DFT results

Within DFT-r2SCAN, the (20-1) surface of Co2GeSi [P21] (no spin) is found to have a workfunction of 4.8 eV. orthorhombic Ca3ScAlSb4 [Pnma] was studied in r²SCAN+rVV10, where its volume equals 29 Å³/atom. Within r²SCAN+rVV10, monoclinic Al2Se3 [C2/m] (without spin polarization) is found to have a computed direct gap E_g^dir of 1.09 eV. Experiment gives Al2Se3 (defect wurtzite, P63mc) a band gap of 3.1 eV (300 K). Within DFT-r2SCAN, orthorhombic Ca2Fe2TaN5 [Pnma] is found to have a net spin moment of 0.0 μB per atom. Within DFT-r2SCAN, tetragonal ZnTiN2 [P-4m2] is found to have a density ρ of 4.92 g/cm³, a decomposition energy ΔE_d (compound minus competing phases) of 22 meV/atom and a cohesive energy E_c of 4.98 eV atom⁻¹. Li8Mn3Ge4O15 [P1] was studied in r²SCAN+U, where its site magnetic moment (max.) equals 3.90 μ_B, its saturation magnetisation μ_0M_s equals 0.00 T and its energy gain of the FM state over the most stable alternative spin configuration equals -160.9 meV per magnetic atom. Within DFT-r2SCAN, tetragonal Mn2Co4SiP [P4/mmm] is found to have a volume of 11 Å³/atom. Within DFT-r2SCAN, orthorhombic TiWB2 [Amm2] is found to have an E_f of -0.8 eV atom⁻¹. tetragonal CsClO4 [P4/n] was studied in DFT-r2SCAN, where its decomposition energy ΔE_d (compound minus competing phases) equals 31 meV/atom. orthorhombic LiBe4N3 [Cmcm] was studied in AFQMC on cohesion (with the RPA's size correction), where its auxiliary-field QMC cohesive energy E_coh equals 4.81 eV atom⁻¹ and its correlation fraction of the cohesive energy (E_coh^corr/E_coh) equals 31 %. Within DFT-r2SCAN, tetragonal MgTiNb2 [P4/nmm] (without spin polarization) is found to have a density ρ of 5.74 g/cm³, a cohesive energy E_c of 4.66 eV atom⁻¹ and a DOS at E_F of 1.132 per eV per atom. Within r²SCAN+U, trigonal Cu9Mg8Fe3Sb4O27 [P321] (remark: the magnetic order is undecided) is found to have a net spin moment of 0.1 μB per atom.